## bare (110) face of molybdenum, reaction BuPO3H2 → PC4H11O2* + O* (BuPO3H2 = butylphosphonic acid), 1.12 nm² supercell
r2SCAN+rVV10 results
remark: not checked against measurements
energy change from isolated reactants to adsorbed products, surface annealed: -3.51 eV

## C2H6* → C2H5* + H* on Ru(10-11)
RPBE//rev-vdW-DF2 results
remark: not checked against measurements
ΔE of reaction with adsorbates at infinite separation: -0.14 eV

## amorphous SiO2 surface with an OH density of 4.1 nm⁻², reaction C2F3O2* + H* → CF3COOH at a full inhibitor layer of CF3COOH (bound by CF3COOH + OH* → C2O2F3* + H2O; 3.4 per nm²), 1.45 nm² supercell
HSE06-D3(BJ)//r2SCAN+rVV10 results
remark: r2SCAN+rVV10 missed its lab check on layers' densities and losses; one patch of a glass that a learned potential made; the adsorbed product is no minimum; the slab has a lower form
ΔE_rxn (adsorbed products): 0.80 eV
by-product desorption energy: 0.59 eV